First-principles data

Task: estimate the optB88-vdW//r2SCAN+rVV10 result for the reaction O-H* + Hf(NMe2)4 → O-Hf(NMe2)3* + HNMe2 (Hf(NMe2)4 = tetrakis(dimethylamido)hafnium) at a full inhibitor layer of 1-octanethiol (bound by OctSH + OH* → C8H17S* + H2O; 4.2 per nm²), less one molecule per cell, on amorphous HfO2 surface bearing 6.7 OH groups per nm² (supercell area of 1.19 nm²) (remark: not checked against measurements; a surface atom is drawn up, over an unknown barrier; one patch of a glass that a learned potential made).
Answer: ΔE_r for forming the adsorbed products from the non-interacting reactants 0.02 eV

Task: estimate the transition-state theory on rev-vdW-DF2//r2SCAN+rVV10 result for the reaction C4H9S* → C4H8 + SH* at a full inhibitor layer of butanethiol (bound by BuSH → C4H9S* + ½ H2; 5.9 per nm²) on bare Cu(100) (1.01 nm² cell) (remark: r2SCAN+rVV10 missed its lab check on layers' densities and losses; the loss may only thin the layer; with estimated vibrations).
Answer: lg(r_net / s⁻¹) per site, competing pathways excluded, T = 150 °C -4.0, lg(r_net / s⁻¹) per site, competing pathways excluded, T = 250 °C -0.6, lg(r_net / s⁻¹) per site, competing pathways excluded, T = 350 °C 1.6 and lg(r_net / s⁻¹) per site, competing pathways excluded, T = 450 °C 3.3

Task: estimate the optB88-vdW//r2SCAN+rVV10 result for the reaction Mo(CO)6 → Mo(CO)5* + CO on OH-terminated α-cristobalite SiO2(101) (single silanols, 4.9 OH/nm²) (supercell area of 1.63 nm²) (remark: not checked against measurements).
Answer: ΔE_r for forming the adsorbed products from the non-interacting reactants 0.08 eV, reaction energy to the fully separated products, referenced to the separated reactants 0.31 eV and energy of desorption of the volatile product 0.24 eV

Task: estimate the transition-state theory on rev-vdW-DF2//r2SCAN+rVV10 result for the reaction [C4H9S]* + Hf(NMe2)4 → NMe2* + [C4H9S]Hf(NMe2)3 (Hf(NMe2)4 = tetrakis(dimethylamido)hafnium) at a full inhibitor layer of butanethiol (bound by BuSH → C4H9S* + ½ H2; 5.3 per nm²) on W(110) with a (2×1) array of threefold-coordinated O adatoms at a coverage of 0.5 ML (1.70 nm² surface unit cell, gas-phase pressure of 10 Pa) (remark: not checked against measurements; an inhibitor lifts off the surface, over an unknown barrier; from a constrained structure, not a true saddle; with estimated vibrations).
Answer: log10 of the forward rate constant from the adsorbed state (s⁻¹) at 250 °C -52.2

Task: estimate the transition-state theory on r2SCAN+rVV10 result for the reaction Ru(tmm)(CO)3 → C7H5O3Ru* + H* (by C-H scission; Ru(tmm)(CO)3 = tricarbonyl(trimethylenemethane)ruthenium) at a full inhibitor layer of pinacolborane (bound by HBpin → BC6H12O2* + ½ H2; 2.5 per nm²) on bare Ru(0001) (1.57 nm² cell, gas at 10 Pa) (remark: not checked against measurements; from a constrained structure, not a true saddle; the inhibitors move aside, over an unknown barrier; the top may be a constrained point on the way into the layer; with estimated vibrations).
Answer: Arrhenius activation energy for reaction from the adsorbed state (250 °C) 1.65 eV, log10 of the forward prefactor in s⁻¹ at 250 °C, with the adsorbed state as the initial state 12.1, log10 of the forward rate constant from the adsorbed state (s⁻¹) at 250 °C -3.9, common logarithm of the rate coefficient for the reverse process (per second) at 250 °C 1.7 and log10 γ (γ = reaction probability per collision) at 250 °C -17.7

Task: estimate the rev-vdW-DF2//r2SCAN+rVV10 result for the reaction AlHMe2 → C2H6Al* + H* (by C-H scission, on the surface's metal atoms; AlHMe2 = hydridodimethylaluminium) at a full inhibitor layer of butanethiol (bound by BuSH → C4H9S* + ½ H2; 5.6 per nm²), less one molecule per cell, on bare TiN(100) (1.78 nm² cell) (remark: not checked against measurements; from a constrained structure, not a true saddle; the inhibitors move aside, over an unknown barrier; the reference layer relaxed to a lower form).
Answer: energy of the transition state with respect to the separated reactants 0.34 eV, E_TS − E_IS, with the adsorbed state as initial state (IS) 1.24 eV and shift of the transition-state energy by the inhibitor, inhibited less uninhibited surface, each at its best site 0.72 eV